Simulation summary

| formula | space group | system | theory | result |
|---|---|---|---|---|
| NaAlPH | P63mc, #186 | pressure: 7.5 GPa | DFT-PBEsol | frequency of the lowest Γ-point optical mode (negative values denote imaginary frequencies) 111.0 cm^-1; mean clamped-ion dielectric constant 6.373; directionally averaged long-wavelength refractive index 2.525; double refraction (n_e − n_o) -0.353 |
| Zr4W | I4/m, #87 | - | DFT-PBEsol | frequency of the lowest Γ-point optical mode (negative values denote imaginary frequencies) 93.36 cm^-1 |
| ordered TiS0.5Se1.5 | Pm, #6 | +1.5% uniaxial strain parallel to [100] | r2SCAN+D3(BJ) | frequency of the lowest Γ-point optical mode (negative values denote imaginary frequencies) -56.58 cm^-1 |
| Ti4S3O3 | C2, #5 | - | PET-OMat-S (machine-learned potential) | frequency of the lowest Γ-point optical mode (negative values denote imaginary frequencies) 36.27 cm^-1 |
| Ca4GaP | P4/mmm, #123 | - | DFT-PBEsol | frequency of the lowest Γ-point optical mode (negative values denote imaginary frequencies) 63.00 cm^-1 |
| ordered LuTe0.5S0.5 | R3m, #160 | in the Sc2TeS lattice | DFT-r2SCAN | frequency of the lowest Γ-point optical mode (negative values denote imaginary frequencies) 118.8 cm^-1 |
| BiSBr | P21/m, #11 | -1.6% biaxial strain parallel to (100) | HSE06+D3 | frequency of the lowest Γ-point optical mode (negative values denote imaginary frequencies) 39.89 cm^-1 |
| Mg4IrCu | I422, #97 | pressure: 7.5 GPa | DFT-PBEsol | frequency of the lowest Γ-point optical mode (negative values denote imaginary frequencies) 124.4 cm^-1 |
| delafossite ScCuO2 | R-3m, #166 | -1.2% uniaxial strain parallel to [0001] | DFT-r2SCAN | frequency of the lowest Γ-point optical mode (negative values denote imaginary frequencies) 130.4 cm^-1; direction-averaged lattice contribution to the thermal conductivity at room temperature 24.89 W/(m K); lattice contribution to the thermal conductivity normal to the c axis at room temperature 21.93 W/(m K); κ_L,c(300 K) 30.79 W/(m K); lattice thermal conductivity (κ_xx + κ_yy + κ_zz)/3 at room temperature with one isotope per element 25.55 W/(m K) |
| FeZnSn2O6 | R3 | - | DFT-PBEsol | frequency of the lowest Γ-point optical mode (negative values denote imaginary frequencies) 112.0 cm^-1 |
| AuInTe2 | P1, #1 | +1.6% equibiaxial strain in (001), other strain components zero | DFT-r2SCAN | frequency of the lowest Γ-point optical mode (negative values denote imaginary frequencies) 21.04 cm^-1 |
| ordered CuIn0.5Ga0.5Se2 | I-4, #82 | - | DFT-r2SCAN | frequency of the lowest Γ-point optical mode (negative values denote imaginary frequencies) 55.64 cm^-1; mean clamped-ion dielectric constant 6.843; directionally averaged long-wavelength refractive index 2.616 |